Simulation summary

perturbation theory (r2SCAN) run on HgCd₂ZnSb₄ (Pc) finished: clamped-ion permittivity ε∞ used for AMSET transport calculations = 24.5
Boltzmann equation in PET-MAD, on a structure that the potential relaxed and DFT didn't run on AlGeP (P3m1), temperature: 300 finished: directionally averaged lattice contribution to the thermal conductivity at 300 K (MLFF + BTE) = 34.77 W/m·K, largest eigenvalue of the κl tensor at 300 K (MLIP + BTE) = 43.00 W/m·K, smallest eigenvalue of κ_lat (ML potential, phonon BTE, T = 300 K) = 18.32 W/m·K, max/min LTC anisotropy at 300 K (MLIP-BTE) = 2.35, MLIP-BTE average κ_lat at 300 K with no isotope scattering = 36.79 W/m·K, mean ratio of phonon linewidth to phonon frequency at 300 K from the Boltzmann equation with MLIP force constants = 0.37 %